ordered CdS₀.₈₇₅Se₀.₁₂₅ (Pmm2), V_Cd× center (site 1 of 6), 32-atom cell, from the pure elements by optB88-vdW (remark: doubtful: it includes the strain energy of another functional's geometry) => defect formation energy 3.61 eV
Ta3Mo2Cr3N4 (P4mm), neutral Ta vacancy (site 3 of 3), 48-atom cell, from the pure elements by DFT-r2SCAN (remark: doubtful) => defect formation energy 3.44 eV
ordered Hf₀.₂Zr₀.₈C (C2/m), V_Zr× center (site 2 of 2), 30-atom cell, from the pure elements by DFT-HSE06 (remark: doubtful: it includes the strain energy of another functional's geometry) => defect formation energy 10.90 eV
ZrGe₅N₈ (I4̄), V_Ge× center (site 1 of 2), 28-atom cell, from the pure elements by DFT-r2SCAN => defect formation energy 7.68 eV
TiHf₅N₆ (P6̄m2), Ti_Hf× center (site 1 of 3), 48-atom cell, from the pure elements by mBEEF (remark: doubtful: it includes the strain energy of another functional's geometry) => defect formation energy 0.42 eV
La₈As₃P₃N (R3̄m), V_La× center (5-fold site), 30-atom cell, from the pure elements by r²SCAN+SOC (remark: doubtful: it includes the strain energy of another functional's geometry) => defect formation energy 3.27 eV
SnPb₄S₄Se (C2/m), V_S× center (next to 6 Pb), 30-atom cell, from the pure elements by DFT-PBEsol => defect formation energy 2.10 eV
Sn₃GaPt₂Ca₂ (Cm), Ca_Pt× center (next to 3 Ca, 2 Ga and 4 Sn), 32-atom cell, from the pure elements by DFT-HSE06 (remark: doubtful: it includes the strain energy of another functional's geometry) => defect formation energy 3.44 eV
Nb₅B₂As (Fmmm), V_Nb× center (14-fold site), 32-atom cell, from the pure elements by DFT-r2SCAN => defect formation energy 3.10 eV
Pd₂LaMg₁₀ (P1̄), Mg_Pd× center, 26-atom cell, from the pure elements by DFT-HSE06 (remark: doubtful: it includes the strain energy of another functional's geometry) => defect formation energy 1.66 eV
T2-Ta₅B₂Si, B_Si× center, 32-atom cell, from the pure elements by DFT-PBEsol => defect formation energy 1.46 eV
Zn₂Mg₂CsAs₃ (Pmmm), Heᵢ× center, 32-atom cell, from the pure elements by SevenNet-l3i5 (machine-learned potential) => defect formation energy -0.01 eV
W₃VSe₈ (Pmm2), Vac_W× center (site 3 of 3), 24-atom cell, from the pure elements by DFT-PBEsol (remark: doubtful: it includes the strain energy of another functional's geometry) => defect formation energy 4.79 eV
Ni₄Pd₃IrSi₈ (Cm), V_Ni× center (site 2 of 3), 32-atom cell, from the pure elements by DFT-PBEsol => defect formation energy 2.14 eV
ordered Zr₁.₅Ti₀.₅MoN₃ (P1̄), V_N× center (next to 1 Mo, 2 Ti and 3 Zr), 36-atom cell, from the pure elements by MS-B86bl (remark: doubtful: it includes the strain energy of another functional's geometry) => defect formation energy 3.07 eV
In₅Rh₂ (C2/m), V_In× center (12-fold site), 28-atom cell, Rh-rich by DFT-PBEsol => defect formation energy 0.52 eV
Rh₄La₂MgSi₃ (P4̄m2), V_Si× center (5-fold site), 30-atom cell, from the pure elements by DFT-PBEsol => defect formation energy 3.50 eV
TiTaO4 (P21/c), neutral Ta-on-Ti antisite, 36-atom cell, from the pure elements by DFT-HSE06 (remark: doubtful: it includes the strain energy of another functional's geometry) => defect formation energy 2.95 eV
Sn₂In₆Ag₃Au₅ (Pmm2), V_Sn× center (next to 1 Ag and 6 Au), 32-atom cell, from the pure elements by DFT-PBEsol (remark: doubtful: this method may have relaxed the cell to another structure than the given one) => defect formation energy 1.32 eV
AlGa₂In₃As₆ (Pmm2), V_Ga× center, 24-atom cell, from the pure elements by DFT (LDA) (remark: doubtful: it includes the strain energy of another functional's geometry) => defect formation energy 3.38 eV
AuAgCl₄, Cl_Au× center in a sheet, 36-atom cell, from the pure elements by DFT-r2SCAN => defect formation energy 2.70 eV
Zn₄Ba₃Ge₂ (C2/m), V_Ge× center, 27-atom cell, from the pure elements by DFT-PBEsol => defect formation energy 1.81 eV
Cu₃Zr (C2/m), Cu_Zr× center (20-fold site), 36-atom cell, Zr-rich by DFT-r2SCAN => defect formation energy 1.73 eV
Ga₆InP₃As₄ (R3m), V_Ga× center (site 3 of 6), 42-atom cell, from the pure elements by DFT-HSE06 (remark: doubtful: it includes the strain energy of another functional's geometry) => defect formation energy 4.25 eV